compound & space group & case & theory & result \\
\hline
zinc monoxide (ZnO) & P4/mmm & ε$_{biax}$ = -2% in the (001) plane & rev-vdW-DF2 & energy difference ΔE with respect to the unstrained lattice 19.69 meV/atom; mean in-plane stress (negative in compression) -11.33 GPa \\
WRu$_2$Co$_3$ & P3m1 & - & MACE-MPA-0 (machine-learned potential) & cell volume per atom 12.9 Å^3/atom \\
Ba$_4$RuCoO$_8$ & Cmmm & - & r²SCAN & total magnetic moment per atom 0.00 Bohr magnetons per atom \\
HfSn$_3$Se$_8$ & Cmmm & at 0.5 GPa & PBEsol & cell volume per atom 25.0 Å^3/atom \\